DFT results

* SrCa2YSe4 in P2/m, neutral Sr vacancy, 32-atom cell: MS-B86bl density of states within about 0.4 eV of the Fermi level 0.206 states/eV per atom
* PtNi5Al6 in Cmmm, no. 65, neutral missing Ni atom (v_Ni) (site 2 of 3), cell size N_atoms = 36: r2SCAN+rVV10 density of states within about 0.4 eV of the Fermi level 0.401 states/eV per atom
* Pd2NiZn in P4/mmm: HSEsol density of states within about 0.4 eV of the Fermi level 0.475 states/eV per atom
* Nb14WPt in Cmmm, no. 65, neutral C at an interstitial site (C_i), cell size N_atoms = 32: r2SCAN+D3(BJ) density of states within about 0.4 eV of the Fermi level 0.853 states/eV per atom
* IrNiGe2Si2 in R-3m, no. 166, As dopant on a Ge site (As_Ge), on 1 of 8 sublattice sites: HSE06 hybrid DFT density of states within about 0.4 eV of the Fermi level 0.207 states/eV per atom
* MnWFeB2 in Cmmm: TM density of states within about 0.4 eV of the Fermi level 0.674 states/eV per atom, spin polarisation near the Fermi level -18.89 %, largest spin moment on one atom 1.556 μB
* CuTiGe in Pnma, no. 62: r2SCAN meta-GGA density of states within about 0.4 eV of the Fermi level 0.587 states/eV per atom
* A15 Nb3Pt, Ru dopant on a Nb site (Ru_Nb), on 1 of 24 sublattice sites: TM density of states within about 0.4 eV of the Fermi level 1.051 states/eV per atom
* Rh3Pt5 in C2, no. 5, neutral Rh antisite on the Pt site (Rh_Pt) (next to 4 Pt and 8 Rh), cell size N_atoms = 32: r2SCAN meta-GGA density of states within about 0.4 eV of the Fermi level 1.524 states/eV per atom
* kotulskite (PdTe) in P63/mmc, Ge substituting for Te, 1 in 16: HISS density of states within about 0.4 eV of the Fermi level 0.391 states/eV per atom
* Ta3C2 in R-3m, no. 166, Zr dopant on a Ta site (Zr_Ta) (6-fold site), on 1 of 21 sublattice sites: HISS density of states within about 0.4 eV of the Fermi level 0.236 states/eV per atom
* ordered Ta0.5Nb0.5Mo3 in P4/mmm, no. 123, neutral Ta antisite on the Nb site (Ta_Nb), cell size N_atoms = 32: GGA-PBEsol density of states within about 0.4 eV of the Fermi level 0.518 states/eV per atom
* ScV3Ir12 in Im-3m, no. 229: GGA-PBEsol density of states within about 0.4 eV of the Fermi level 0.642 states/eV per atom, energy of mixing from VIr3 and ScIr3 in the Pm-3m structure -19.28 meV/atom
* Mn3CoIr2Si6 in C2/m, no. 12: DFT-LDA density of states within about 0.4 eV of the Fermi level 0.386 states/eV per atom
* SrPtAu11 in P-1, no. 2, neutral missing Au atom (v_Au) (site 2 of 7), cell size N_atoms = 26: vdW-DF3-opt1 density of states within about 0.4 eV of the Fermi level 0.334 states/eV per atom
* AuCu5Ga2 in I4/mmm, neutral Au-on-Cu antisite (next to 2 Au, 6 Cu and 4 Ga), 32-atom cell: HSE06 hybrid DFT density of states within about 0.4 eV of the Fermi level 0.238 states/eV per atom